First-principles data

RPBE//rev-vdW-DF2 gives SiH3Cl* on Ni/Si-terminated NiSi(111) (remark: the same calculation in rev-vdW-DF2 missed its lab check) an adsorption energy E_ads (negative = bound) of 0.18 eV and a ΔE_form with SiH4, HCl and H2 gases as the energy reference of -0.50 eV.
r2SCAN+rVV10 gives EtOH adsorbed on aminated monoclinic HfO2(001), with 3.8 bridging NH2 and 3.8 bridging OH per nm² (molecular adsorption, coverage 0.95 nm⁻²) (remark: not checked against measurements; the surface is metastable, as it has a lower form) an adsorption energy (negative if bound) of -1.10 eV.